| Crystal | Symmetry | System | Functional | HSE06 mean hole effective mass m_h* [m_e] |
|---|---|---|---|---|
| Be3TeSe2 | Imm2 | - | HSE06 with spin-orbit coupling where it matters, averaged at 300 K, over all directions | 0.38 |
| Be₄MgSe₂S₃ | P3m1 | - | HSE06 with spin-orbit coupling where it matters, averaged at 300 K, over all directions | 0.70 |
| AlCuSiTe₄ | Pc | carriers: holes | HSE06 with spin-orbit coupling where it matters, averaged at 300 K, over all directions | 0.41 |
| GaInZnP₄H₄ | Pc | - | HSE06 with spin-orbit coupling where it matters, averaged at 300 K, over all directions | 0.76 |
| Hg₂MgTe₃ | Cc | - | HSE06 with spin-orbit coupling where it matters, averaged at 300 K, over all directions | 0.53 |
| BeCu₂SiSeS₃ | Pc | carriers: holes | HSE06 with spin-orbit coupling where it matters, averaged at 300 K, over all directions | 0.82 |
| Al₂GeTe | I4̄2d | - | HSE06 with spin-orbit coupling where it matters, averaged at 300 K, over all directions | 0.45 |
| BeCu₂SiSe₄ | I4̄ | - | HSE06 with spin-orbit coupling where it matters, averaged at 300 K, over all directions | 0.62 |
| InLaS₂ | R3̄m | - | HSE06 with spin-orbit coupling where it matters, averaged at 300 K, over all directions | 0.38 |
| Al₂ZnP₂S | P3m1 | - | HSE06 with spin-orbit coupling where it matters, averaged at 300 K | 1.10 |
| Cd₇HgTe₈ | F4̄3m | - | HSE06 with spin-orbit coupling where it matters, averaged at 300 K, over all directions | 0.49 |
| BeAg₂SiSe₄ | I4̄ | - | HSE06 with spin-orbit coupling where it matters, averaged at 300 K, over all directions | 0.76 |